compound; space group; system; functional; median energy of the optical transitions [eV]
Ni2In-type barium fluoride; -; pressure: 4 GPa; HSE06+BSE; 11.99
lead selenide; #139; -; LDA; 2.389